At the DFT (r2SCAN) level, Mn on Ti's site at the coherent twin boundary through the cations on (111) in TiN (space group Fm3̄m, no. 225) shows a Bader charge of Mn at the site nearest the fault plane of 1.17 e, a nearest-neighbor distance of Mn on the site nearest the fault plane of 2.213 angstrom, a manganese Bader net charge away from the fault (bulk-like site) of 1.35 e, a nearest-neighbor distance of Mn far from the fault of 2.15 angstrom and a ΔV_rel at a site remote from the fault plane of 1.0 Å3.
According to DFT (r2SCAN), Mn on Ni's site in Ni2Si (space group Pnma) (the lowest of the inequivalent sites) has a Mn Bader charge of 0.64 e, a magnetic moment on the Mn atom of 3.15 Bohr magnetons, an Ω_rel of 3.8 Å3, a d_min(Mn-Si) of 2.44 angstrom and a d_min(Mn-Ni) of 2.52 angstrom.